Formula, Space group, System, Functional, Remark, Result, experiment
MnPtSn, No. 131, -, rev-vdW-DF2, -, magnetization M 1.40 μ_B/atom, "MnPtSn (C1b, F-43m): saturation moment per atom 1.17 μB"
AuSn8Sb, No. 21, biaxially strained by +0.75% in the (001) plane, GGA-PBE, -, V/N 28.5 Å³/atom, -
ZnPbPAs, No. 156, -, MACE-MPA-0 (machine-learned potential), without LO-TO splitting, highest Γ-point phonon frequency 291 cm^-1, -
HfTi3Se6S2, -, sheet, GGA-PBEsol, doubtful, work function 5.40 eV, -
MgFe2B2, No. 139, constrained to the LuFe2B2 lattice, GGA-PBE, -, avg. NN distance r_NN 2.181 Å; average distance from the Mg site to its 16 nearest neighbors 2.761 Å, -
WMoSe4, P-6m2, +1% biaxial strain in the (0001) plane, rev-vdW-DF2, -, V/N 20.9 Å³/atom, -
KBiHf2O6, No. 38, -, HSE06@PBE, -, calculated energy band gap 5.20 eV, -
Ca4AsNbS8, No. 12, -, GGA-PBE, -, ΔE_f -1.28 eV atom⁻¹, -